First-principles data

1. RaCd2Sb2 [Pnma], temperature: 300: derived from AMSET without the carriers' screening of phonons (r2SCAN's bands fitted to HSE06's, with spin-orbit coupling), and from the phonons' Boltzmann equation (r2SCAN+rVV10) figure of merit zT at 600 K and optimal electron doping, with κl scaled from its 300 K value 1.33
2. TiAuTl [F-43m], temperature: 600, bands: hse06, carriers: electrons, doping: 19: derived from AMSET without the carriers' screening of phonons (r2SCAN's bands fitted to HSE06's, with spin-orbit coupling), and from the phonons' Boltzmann equation (r2SCAN) figure of merit zT at 600 K and optimal electron doping, with κl scaled from its 300 K value 0.93
3. Cs2PdC2 [P-3m1], temperature: 300: derived from AMSET without the carriers' screening of phonons (r2SCAN's bands fitted to HSE06's, with spin-orbit coupling), and from the phonons' Boltzmann equation (r2SCAN+rVV10) figure of merit zT at 600 K and optimal electron doping, with κl scaled from its 300 K value 0.16